Task: estimate the r2SCAN+rVV10 on rescaled rev-vdW-DF2 geometries result for As in place of one Ti atom 0.2 Å below the TiN(100) surface (off-site relaxation of As) (remark: the same calculation in rev-vdW-DF2 missed its lab check on pure metals; run without spin, though it may be magnetic).
Answer: substitution energy (As taken from gaseous AsH3 minus 3/2 H2, Ti returned to solid Ti) 3.65 eV and segregation energy (from the like site 4.2 Å deep, negative if this site is favored) -3.02 eV

Q: What does ωB97M-V//ωB97X-D3(BJ) give for gaseous NiF(dmap) (name: (1-dimethylamino-2-propoxo)fluoronickel)?
A: The change in the anion's energy on relaxing from the neutral's geometry is -0.23 eV.

Task: estimate the harmonic transition-state theory on optB88-vdW//rev-vdW-DF2 result for hydrogen transfer from CH3NH2* to the Sc/Si-terminated ScSi(010) surface (c < a < b axis convention) to give CH2NH2* and H* (remark: the same calculation in rev-vdW-DF2 missed its lab check on barriers).
Answer: log10 of the backward rate constant in s⁻¹ (300 °C, per site at unit coverages) 2.1 and log10 of the reaction probability per collision from the gas (300 °C) -3.1

Q: What does DFT (r2SCAN) give for Ag on Ir's site at the coherent twin boundary on (111) in Ir (Fm-3m) (remark: not checked against measurements)?
A: The segregation energy (on the site nearest the fault plane, negative if bound) is -0.170 eV.

Q: What does transition-state theory on optB88-vdW//r2SCAN+rVV10 give for the reaction [C6H17N2Si]* + Hf(MeCp)2Me(OMe) → Me* + [C6H17N2Si]Hf(MeCp)2(OMe)* (Hf(MeCp)2Me(OMe) = methoxo(methyl)bis(methylcyclopentadienyl)hafnium) at a full inhibitor layer of bis(dimethylamino)dimethylsilane (bound by SiMe2(NMe2)2 → SiC6H17N2* + ½ H2; 1.9 per nm²) on clean Ru(0001) surface (1.57 nm² supercell, gas pressure 10 Pa) (remark: not checked against measurements; an unconfirmed saddle; the product can fall back, so it assumes a further step that takes 1 s; with estimated vibrations)?
A: The log10 of the net rate per site in s⁻¹, ignoring competing reactions (150 °C) is -20.8, the log10 of the net rate per site in s⁻¹, ignoring competing reactions (250 °C) is -20.2 and the log10 of the net rate per site in s⁻¹, ignoring competing reactions (350 °C) is -19.8.

Q: What does RPBE//rev-vdW-DF2 give for the formation of CO* and an adsorbed hydrogen atom from COH* on silicon-terminated C49-type TiSi2(021) (Miller indices for a < c < b)?
A: The activation barrier from the adsorbed reactant is 0.81 eV.

Q: What does optB88-vdW//rev-vdW-DF2 give for dissociation of adsorbed SiFI3 into SiFI2* and I* on Si-terminated NbSi2(10-12) (remark: not checked against measurements)?
A: The reaction energy (each species adsorbed separately) is -1.52 eV.

Task: estimate the B3LYP-D4/C-PCM result for the fifth transition state in the aqueous cleavage of the Si-N bond of Si(NH2)F2-NHSiH3 (a cluster model of silicon nitride) by H3PO4 (3 further explicit waters, etchant at 1 mol/L, associative path; at this point: Si-N breaks).
Answer: Si-N distance (bond to the leaving group) 3.064 Å and magnitude of the imaginary frequency 72 cm-1

Task: estimate the harmonic transition-state theory on r2SCAN+rVV10//rev-vdW-DF2 result for the reaction Mo(C2H5)Br3* + H* → MoBr3* + C2H6* on the Mo(110) surface (remark: the same calculation in rev-vdW-DF2 missed its lab check on barriers; a reactant or product has no intact minimum; further bonds break past the saddle).
Answer: log10 of the forward rate constant in s⁻¹ (200 °C, per site at unit coverages) 1.7, log10 of the forward rate constant in s⁻¹ (300 °C, per site at unit coverages) 3.8 and log10 of the forward rate constant in s⁻¹ (400 °C, per site at unit coverages) 5.2

Q: What does hybrid DFT (HSE06) give for boron at an interstitial site in zinc-blende SiGe (F-43m, no. 216) (an ordered alloy, charge 0, spin 1/2, about Cs symmetry, nucleus: B with 2 Si at 1.95 to 1.96 Å and 1 Ge at 1.98 Å, part of the defect, 1.98 Å from the atom with the most spin) (remark: this charge is never the stable one; rough, as it's sensitive to the k-mesh; in a test radical the isotropic part was over 25% off the all-electron value)?
A: The isotropic ¹¹B hyperfine coupling a is 0.41 MHz and the axial ¹¹B hyperfine coupling b (A∥ = a + 2b) is 1.60 MHz.

Q: What does DFT (r2SCAN) give for an O atom (bonded to 2 In, 1 Ga and 1 Zn; 3.93 Å from the defect) at interstitial H (charge -1; as H on metal; nearest metals In at 1.7 Å, Zn at 3.0 Å, Ga at 3.2 Å, Zn at 3.4 Å and Zn at 3.5 Å) in a-InGaZnO4 model prepared by cooling at 270 K/ps (remark: not checked against measurements; a learned potential made the glass; usually not the lowest form at this charge; without the cell's charged background, about 0.2 eV higher per unit of positive charge; with the core hole its sign may differ)?
A: The initial-state O 1s binding-energy shift (relative to its element's mean in the defect-free film) is 0.39 eV and the initial-state O 1s binding-energy shift (relative to the same atom without the defect) is -0.46 eV.

Task: estimate the harmonic transition-state theory on RPBE//rev-vdW-DF2 result for the elementary step *Al(CH3CH(CH2)CH3)2I → *Al(CH3CH(CH2)CH3)I + *CH3CH(CH2)CH3 over the Al-terminated Al3Ti (110) facet (remark: no saddle, as the path falls straight to the products).
Answer: log10 of the forward rate constant in s⁻¹ (200 °C) 12.6, log10 of the forward rate constant in s⁻¹ (300 °C) 12.6, log10 of the forward rate constant in s⁻¹ (400 °C) 12.6, log10 of the backward rate constant in s⁻¹ (300 °C, per site at unit coverages) 7.2 and log10 of the reaction probability per collision from the gas (300 °C) -6.5

Task: estimate the LC-ωPBE-D3(BJ)/SMD//B3LYP-D4 result for the reaction SiF3-SiH3 + F⁻ (Si-Si cleavage, aqueous, Si cluster model) (3 additional explicit H₂O, etchant at 1 mol L⁻¹, associative reaction path) (remark: this method missed its lab check; the change with temperature is unreliable).
Answer: log10 of the Eyring rate per bond in s⁻¹ (80 °C, 1 mol/L of etchant) -0.8

Task: estimate the PBEsol ΔSCF on r2SCAN+rVV10 geometries result for a surface Co atom (bonded to 9 Co, and to 2 F of the adsorbate; 0.1 Å above the adsorbate-free surface's top heavy atom) beside reacted F2 (split into 2 × F (on Co)) on clean Co(0001) surface (surface coverage 1.19 nm⁻²) (remark: its lab check passed, but had no case like this; its calibration, in a metal, may not carry over; other products may be lower; about the mean of a spin-split line).
Answer: core-level Co 2p3/2 binding energy (from the Fermi level, calibrated to one measured line) 778.14 eV

Q: What does rev-vdW-DF2//r2SCAN+rVV10 give for the etch step *OH + *OH → *O + H2O(g) (H2O forming from OH and a neighbouring OH; once the site has reacted with 2 HBr) on SrTiO3(001) (tetragonal phase, SrO termination, no adsorbates) (1.21 nm^2 surface supercell) (remark: not checked against measurements; the product is barely a minimum)?
A: The desorption energy of the gaseous product is 1.02 eV.

Task: estimate the hybrid DFT (HSE06) result for oxygen vacancy (V_O) close to the interface between amorphous HfO2 and amorphous In3GaZn2O8 (z = 6.4 Å into a-In3GaZn2O8 (z = 0 at interface 1), bonding neighbors: 1 Ga, 2 In, 1 Zn) (remark: one site in one model; one charge is only metastable; the glass itself may hold the carrier; a lower structure may be missing; this method missed its lab check; includes rebonding).
Answer: mass-weighted displacement ΔQ between the charge states (+2/0) 20.7 amu^½ Å

Task: estimate the hybrid DFT (HSE06) result for V_O near the a-Al2O3/bixbyite-In2O3(001) interface (1.9 Å into the amorphous Al2O3 from interface 2, total charge +1, reaction: H in the O vacancy → the vacancy + H on a nearby anion) (remark: one path at one site in one model; not checked against measurements).
Answer: forward barrier 2.19 eV

Q: What does DFT (LDA) give for HfO2 in the tetragonal P42/nmc structure with In replacing 18.8% of the cations, charge-balanced by vacancies on 4.69% of the O sites (zero external stress, random alloy modelled by one Hf26In6O61 SQS) (remark: the same calculation in r2SCAN+rVV10 missed its lab check; the tetragonal cell is distorted, and is tetragonal only on average)?
A: The mean static permittivity (at fixed strain) is 23.5, the lowest principal static permittivity (at fixed strain) is 22.0, the middle principal static permittivity (at fixed strain) is 23.3 and the highest principal static permittivity (at fixed strain) is 25.2.

Q: What does RPBE//rev-vdW-DF2 give for CH2CH adsorbed on the (111) facet of CoSi2 with Si as the terminating layer (remark: the same calculation in rev-vdW-DF2 missed its lab check)?
A: The formation energy (against CH4(g) and H2(g)) is 2.45 eV.

Task: estimate the ωB97X-D3(BJ) result for the reaction SiCl(CH3)3(g) + SiH4(g) → CH3Si(CH3)2SiH3(g) + HCl(g).
Answer: activation entropy at 298 K and 1 bar (from separated reactants, singlet path) -119.8 J/(mol K) and zero-point contribution to the activation enthalpy (from separated reactants, singlet path) 0.5 kJ/mol

Task: estimate the optB88-vdW//r2SCAN+rVV10 result for tetrakis(ethylmethylamido)hafnium adsorbed on a full inhibitor layer of butylphosphonic acid (bound by BuPO3H2 + OH* → PC4H10O3* + H2O; 3.3 per nm²), less one molecule per cell, on amorphous HfO2 with 6.7×10¹⁴ OH/cm² (simulation cell cross-section 1.19 nm²) (remark: not checked against measurements; one patch of a glass that a learned potential made).
Answer: molecular adsorption energy (negative if bound) -1.71 eV

Task: estimate the r2SCAN with HSE06 band edges result for oxygen-site phosphorus in rutile TiO2 (under the most favourable growth conditions for the dopant, Δμ_P = -0.02 eV and Δμ_O = -3.67 eV relative to the elemental phases) (remark: not checked against measurements).
Answer: formation energy with Fermi level at valence band top (charge +5) -12.57 eV, formation energy with Fermi level at valence band top (charge +1) 0.64 eV, formation energy with Fermi level at valence band top (charge 0) 3.60 eV and formation energy with Fermi level at valence band top (charge -1) 5.96 eV

Task: estimate the r2SCAN ΔSCF on HSE06 geometries result for a Si atom (bonded to 1 H at 1.50 Å and 4 O at 1.68 to 1.76 Å; bonded to the added H; 3.2 Å into the amorphous SiO2 from the interface) at interstitial H (charge -1; 4.5 Å into the amorphous SiO2 from the interface) in a stack of SiO2 on Si(001) (model 3) (remark: atoms' shifts narrowly missed their lab check; one small model of the interface; the frozen core made Si's shifts 12% too large in test molecules).
Answer: core-level Si 2p binding-energy shift (relative to the same atom without the defect) -2.11 eV

Q: What does rev-vdW-DF2 give for Ta((CH3)3CN) adsorbed on N-terminated ε-TaN(10-11)?
A: The net Bader charge on the adsorbate is -0.23 e, the work function change on adsorption (one adsorbate per 1.12 nm²) is -0.95 eV and the highest harmonic wavenumber of the adsorbate is 3031 cm-1.